First-principles data

Q: What does TPSS give for PbTiScN [No. 164] (on the lattice of ScTiSnN)?
A: The calculated bandgap energy is 0.0 eV.

Task: estimate the HSE06 result for triclinic CaGe2O5.
Answer: calculated bandgap energy 4.6 eV

Task: estimate the r2SCAN result for MnNi2Ga [P4/mmm] (remark: not the ground state).
Answer: calculated bandgap energy 0.0 eV
Experiment gives MnNi2Ga (phase not stated) a band gap of 0 eV (metallic, no gap).

Q: What does r²SCAN0 give for MgSr3Ba4Ge4 [No. 6] (on the lattice of Ba4Sr3MgSi4)?
A: The calculated bandgap energy is 1.2 eV.